When Be$_2$MgZn$_2$O$_5$ (Cm, no. 8) is calculated with DFT (PBEsol), the cell volume per atom is 9.6 Å^3/atom.